Q: What does HSE06 give for YScAl₂N₄ (P4/mmm)?
A: The calculated minimum vertical band gap is 1.766 eV.

Task: estimate the PET-OMAD-S (machine-learned potential) result for Ti₂TaN₃ (I4/mmm).
Answer: B_0 277 GPa

Task: estimate the PET-OMAD-S (machine-learned potential) result for ordered Ge₀.₂Si₀.₈ (Imma).
Answer: volume 20.5 Å³ per atom

Q: What does SevenNet-0 (machine-learned potential) give for Mg₂PtSn (P6₃/mmc)?
A: The heat of formation is -0.57 eV per atom.